1. YFe [Pnma]: r2SCAN Fermi-level density of states 0.76 per eV per atom
2. V₂CrGa₂ [C2/m]: r2SCAN Fermi-level density of states 0.42 per eV per atom
3. Pd₃Sn₂ [Ibam]: r2SCAN Fermi-level density of states 0.41 per eV per atom
4. YCuZn₂ [Cmcm]: r2SCAN Fermi-level density of states 0.48 per eV per atom
5. Sc₅Ga₂Bi₂ [Cmce]: r2SCAN Fermi-level density of states 0.35 per eV per atom
6. CuNiTe₂ [P-4m2]: r2SCAN+rVV10 Fermi-level density of states 0.72 per eV per atom
7. USnTe [P4/nmm]: r2SCAN+rVV10 Fermi-level density of states 0.94 per eV per atom
8. FePt₄Zn₃ [Pmma]: r2SCAN Fermi-level density of states 0.32 per eV per atom
9. MnPt₅Ge [P4/mmm]: r2SCAN Fermi-level density of states 0.54 per eV per atom
10. Mg₁₆RhAl₁₂ [R3m]: r2SCAN Fermi-level density of states 0.35 per eV per atom
11. LaFeRhP₂ [I-4m2]: r2SCAN Fermi-level density of states 0.72 per eV per atom
12. MnNi₁₂Cu₃ [P4/mmm]: r2SCAN Fermi-level density of states 0.76 per eV per atom
13. CrCo5Al4 [P4/mmm]: r2SCAN Fermi-level density of states 0.37 per eV per atom
14. Mg₆Pt₅ [Cmmm]: r2SCAN Fermi-level density of states 0.30 per eV per atom
15. FeCo₅Ir₆ [P2/m]: r2SCAN Fermi-level density of states 0.78 per eV per atom
16. LaHfPd2 [P4/mmm]: r2SCAN Fermi-level density of states 0.73 per eV per atom
17. CrPt₂Sn₄ [R-3m]: r2SCAN Fermi-level density of states 0.34 per eV per atom
18. Sc6As2S [C2/m]: r2SCAN Fermi-level density of states 0.61 per eV per atom
19. ordered Ta₀.₅Nb₀.₅ [P2₁/m]: r2SCAN Fermi-level density of states 1.30 per eV per atom
20. La₅Y₃Se₈ [R-3m]: r2SCAN+rVV10 Fermi-level density of states 0.53 per eV per atom
21. Sc₃Al₂Ge₄ [C2/m]: r2SCAN Fermi-level density of states 0.32 per eV per atom
22. Y5RhPt2 [Pbam]: r2SCAN Fermi-level density of states 0.74 per eV per atom
23. FeBr2F2 [Cmmm]: r2SCAN+U+rVV10 Fermi-level density of states 0.12 per eV per atom
24. Ce₄CS₃ [P2/c]: r2SCAN Fermi-level density of states 0.59 per eV per atom